Calculated properties

HSE run on alpha-Al2O3, gallium dopant on an aluminum site next to copper at an interstitial site (Ga_Al–Cu_i), charge 0, spin 1/2, about C3 symmetry, nucleus: O with 3 Al at 1.84 to 2.04 Å and 1 Ga at 1.92 Å, 1.92 Å from the atom with the most spin, mean of 3 alike (remark: this charge is never the stable one) finished: isotropic ¹⁷O hyperfine coupling a = -39.4 MHz, axial ¹⁷O hyperfine coupling b (A∥ = a + 2b) = -5.78 MHz, quadrupole coupling eQVzz/h of ¹⁷O = 2.82 MHz, field-gradient asymmetry η = 0.15, net spin on the atom (in its Voronoi cell) = 0.034 electrons, net s spin on the atom (in its PAW sphere) = 0.004 electrons
DD-PBE0 on HSE06 geometries run on monoclinic HfO2, tin dopant on a hafnium site next to an oxygen interstitial (Sn_Hf–O_i), charge -1, spin 1/2, about C1 symmetry, nucleus: Hf with 7 O at 2.04 to 2.25 Å, 3.19 Å from the atom with the most spin (remark: this charge is never the stable one) finished: net spin on the atom (in its Voronoi cell) = -0.006 electrons
r²SCAN run on amorphous Ga-Zn oxide (Ga:Zn = 5:1), Ga atom (bonded to 4 O; 3.08 Å from the defect) at an O vacancy with one H 2.4 Å away (charge -1; as H on metal; the missing O was bonded to 3 Ga; the metals nearest to the vacant site are Ga at 1.5 Å, Ga at 1.7 Å, Ga at 2.1 Å, Ga at 3.1 Å and Zn at 3.4 Å) (remark: such values missed their lab check; a learned potential made the glass; metals trap two of the electrons) finished: quadrupole coupling C_Q of ⁷¹Ga = 11.8 MHz, field-gradient asymmetry η = 0.52
DD-PBE0 run on F_O in amorphous In-Ga-Zn-O (In:Ga:Zn = 1:3:2), in place of an O atom that had three Ga nearest neighbors at 1.85, 1.87 and 1.89 Å (remark: a learned potential made the glass; not checked against measurements; one site in one model; one of its charges may have a lower form; the ion has left its site, so it's more like an interstitial near a neutral vacancy) finished: transition level below conduction band (+1/-1) = 0.23 eV
HISS run on OZn, indium dopant on a zinc site next to a zinc monovacancy (In_Zn–V_Zn), net spin moment: 2 μB for charge +1, 1 μB for charge 0 (remark: such values missed their lab check) finished: vertical emission energy if radiative (electron capture at charge +1) = 1.41 eV, vertical photoionization energy (electron release from charge 0) = 3.41 eV, vertical photoionization energy (hole release from charge +1) = 2.05 eV
r²SCAN with half a core hole run on amorphous gallium zinc oxide with an atomic Ga:Zn ratio of 2:1, O atom (neighbours Ga at 1.83 Å (which has 4 O), Ga at 1.89 Å (5 O), Zn at 1.94 Å (4 O)), quenched, defect-free, sample ID 6, 1 eV broadening applied, energy calibrant: measured ZnO peak (remark: not checked against measurements; a learned potential made the glass) finished: peak cross-section of the O K-edge absorption (1st of 4 peaks) = 1.05 Mb, peak cross-section of the O K-edge absorption (2nd of 4 peaks) = 1.09 Mb, peak cross-section of the O K-edge absorption (3rd of 4 peaks) = 1.06 Mb, peak cross-section of the O K-edge absorption (4th of 4 peaks) = 0.51 Mb
G0W0@ωB97X-D3(BJ)//ωB97X-D3(BJ) run on gaseous GaMe2I, name: iododimethylgallium finished: binding energy of occupied level 1 (counted from the highest, with levels of like energy grouped) = 9.3 eV
HSE run on Si, boron on a lattice site next to selenium on a lattice site (B_Si–Se_Si), lowest-energy configuration for each charge state finished: relaxation volume (charge 0) = -12.0 Å³, slope of the formation energy with tensile biaxial strain in the (001) plane (charge 0) = 92 meV/%, slope of the formation energy with tensile strain under uniaxial stress along [110] (charge 0, minimum over orientations) = 35 meV/%, slope of the formation energy with tensile strain under uniaxial stress along [110] (charge 0, maximum over orientations) = 51 meV/%
LDA run on defective anatase TiO2 (16 f.u. cell, 2 Ti → W, 1 Ti vacancy), space group C2, fully optimized lattice, most stable atomic arrangement found, axes referred to ideal anatase with a ≤ b (remark: not checked against measurements; includes local shifts around the defects) finished: mean polar displacement of Ti along a = 0.008 Å, mean polar displacement of Ti along b = 0.008 Å, mean polar displacement of Ti along c = 0.000 Å, ionic polarization from formal charges = 2.6 μC/cm²
ωB97X-D3(BJ) run on intermediate species in the vapor-phase oxidative addition RhCl(PF3) + GeH4 → RhH(GeH3)Cl(PF3), triplet, both the breaking and the forming bonds present finished: Ge-H distance (bond that the reaction breaks) = 1.62 Å, Ge-H Mayer bond order (bond that the reaction breaks) = 0.69, Rh-Ge distance (bond that the reaction forms) = 2.47 Å, Rh-Ge Mayer bond order (bond that the reaction forms) = 0.54, Rh-H distance (bond that the reaction forms) = 1.92 Å, Rh-H Mayer bond order (bond that the reaction forms) = 0.30
ωB97X-D3(BJ) run on gas-phase abstraction Ti(CH3)2Cp2 + H → Ti(CH2)(CH3)Cp2 + H2 finished: activation entropy at 298 K and 1 bar (from separated reactants, doublet path) = -94.6 J/(mol K), zero-point contribution to the activation enthalpy (from separated reactants, doublet path) = -4.9 kJ/mol
r²SCAN+rVV10 run on a-SiOCN (11 at.% H, Si40O40N18C10H14 supercell), reaction Si-C + CH3OH → Si-OCH3 + H-C of one molecule with one Si-C bond, r(Si–C) = 1.91 Å, one bond selected for low ETS, attacked Si CN = 1 (O) + 3 (C), leaving C CN = 4 (Si), θ(Si–C–Si) = 106°/107°/122° to this bond (remark: the glass is a bond-switching model) finished: zero-point correction to the energy of the molecule beside the bond before it reacts (relative to the free gas and the empty glass) = 0.05 eV, zero-point correction to the transition-state energy (relative to the free gas and the empty glass) = -0.07 eV, zero-point correction to the reaction energy (from the free gas and the empty glass) = 0.09 eV
optB88-vdW//rev-vdW-DF2 run on Ru(C6H6)(tmm) adsorbed on Ru(0001) precovered with 10.1 O per nm², 1.59 nm² cell, tmm: trimethylenemethane (remark: the same calculation in rev-vdW-DF2 missed its lab check on clean surfaces) finished: adsorption energy (negative if bound) = -1.21 eV, change in adsorption energy from the clean surface (positive if weaker) = 0.43 eV
HSE run on hexagonal La2O3 in P-3m1, manganese dopant on a lanthanum site (Mn_La), charge -1, spin 5/2, about C3v symmetry, nucleus: O with 1 Mn at 2.15 Å and 3 La at 2.33 Å, 2.15 Å from the atom with the most spin finished: net p spin on the atom (in its PAW sphere) = 0.043 electrons
HISS run on missing nitrogen atom with 2 added hydrogen atoms near the interface of Si3N4 with the polar faces of GaN, 1.4 Å deep in GaN, interface 1, Ga-face (0001) GaN/Si3N4 (remark: one site in one model; a lower state of another sort isn't counted; not checked against measurements) finished: binding energy (positive if bound) relative to 2 free H atoms (charge -1 before and after) = 3.76 eV, binding energy (positive if bound) relative to 2 free H atoms (Fermi level at the CBM of GaN) = 3.76 eV
RPBE on rescaled r²SCAN geometries run on W2N in I41/amd, free-standing 0.21 nm thick (100) film, 1 atomic layer finished: largest atomic magnetic moment = 1.38 μB, lowest atomic magnetic moment (negative if opposed to the largest) = -1.38 μB, net sum of the atomic magnetic moments (per 6-atom cell) = 0.00 μB
RPBE//rev-vdW-DF2 run on elementary step RhCl3* → RhCl2* + Cl* on CO-covered Rh(111) with 9.9 preadsorbed CO per nm², surface cell area 1.01 nm² (remark: the top lies below the separated reactants or products) finished: energy of the transition state relative to the gas-phase reactant = 1.32 eV
r²SCAN+rVV10 run on tetragonal (P42/nmc) ZrO2 with La on 12.5% of the cation sites and Mo on 6.25% of the cation sites, stress-free, one quasi-random Zr26La4Mo2O64 cell (remark: not checked against measurements; the tetragonal cell is distorted, and is tetragonal only on average) finished: mean optical permittivity = 5.10
HSE06-D3(BJ)//r²SCAN+rVV10 run on α-cristobalite SiO2(101) slab with 4.9 single Si–OH groups per square nanometer of surface, reaction O-H* + Ge(OEt)4 → O-Ge(OEt)3* + EtOH (first ligand exchange), 1.63 nm² supercell finished: lowest unoccupied level of the slab (after the step, with any gaseous product gone, relative to vacuum) = -0.97 eV
r²SCAN ΔSCF on r²SCAN+rVV10 geometries run on bare TiN(100), N atom (in C9H24N3Zr; bonded to 2 C and Zr) of the adsorbed product of the step Zr(NEtMe)4 → Zr(NEtMe)3* + NEtMe*, coverage 0.86 per nm² (remark: not checked against measurements; the product may have lower forms; the hole is probably overscreened in this small cell) finished: core-level N 1s binding-energy shift (relative to N bonded to 2 C and Zr in gaseous Zr(NEtMe)4, after adding the adsorbate-free surface's work function) = -1.09 eV, final-state (screening) part of the N 1s shift (relative to N bonded to 2 C and Zr in gaseous Zr(NEtMe)4, after adding the adsorbate-free surface's work function) = -1.71 eV
HSE06 on r²SCAN geometries run on amorphous In-Ga-Zn-O (In:Ga:Zn = 1:1:4), H atom (of a hydroxyl; nearest O at 0.984 and 1.71 Å; its O has Zn at 2.07 Å (which has 5 O), In at 2.25 Å (4 O), In at 2.27 Å (6 O)) at an O vacancy holding two H (charge +2; as one H on metal and a hydroxyl; the missing O was bonded to 2 In and 2 Zn; nearest metals In at 1.9 Å, Zn at 2.1 Å, Zn at 2.2 Å, Ga at 3.1 Å and In at 3.2 Å) (remark: such values missed their lab check, which had only other elements; a learned potential made the glass) finished: quadrupole coupling C_Q of ²H = 0.230 MHz, field-gradient asymmetry η = 0.06
r²SCAN run on orthorhombic antipolar Hf0.5Zr0.5O2 (space group No. 61, Pbca) containing barium on 3.12% of its cation sites and charge-balancing oxygen vacancies on 1.56% of its O sites, epitaxial constraint: polar phase (111), biaxial strain -1%, orientation of lowest energy for this phase, 1 SQS, Zr16Hf15BaO63 (remark: not checked against measurements) finished: shortest edge of the pseudocubic cell = 5.024 Å, middle edge of the pseudocubic cell = 5.099 Å, longest edge of the pseudocubic cell = 5.259 Å
RPBE run on S migration along the coincidence-lattice interface of Cu(111) with Si-terminated 3C-SiC(111), 13:9 coincidence cell, rotation angle 13.9°, SiC strained by -1.4% and -1.4% (remark: the same calculation in r2SCAN missed its lab check; an idealized interface) finished: energy of the substitutional S above the most stable state of S there = 0.00 eV, energy of the pair of substitutional S and a vacancy on Cu sites above the most stable state of S there = 0.71 eV, energy of the S interstitial or interstitialcy above the most stable state of S there = 1.41 eV
HSE06 on r²SCAN geometries run on amorphous-phase Ga2O3, Ga atom (neighbours O at 1.82, 1.85, 1.86 and 1.87 Å; nearest metal Ga at 3.05 Å; 5.21 Å from the defect) at an O vacancy holding one H (charge 0; as H on metal; the missing O was bonded to 4 Ga; nearest metals Ga at 1.7 Å, Ga at 2.2 Å, Ga at 2.2 Å, Ga at 2.3 Å and Ga at 3.4 Å) (remark: a learned potential made the glass; this form is never the stable one in HSE06) finished: net s spin on the atom (in its PAW sphere) = 0.004 electrons, net p spin on the atom (in its PAW sphere) = 0.002 electrons, net d spin on the atom (in its PAW sphere) = 0.001 electrons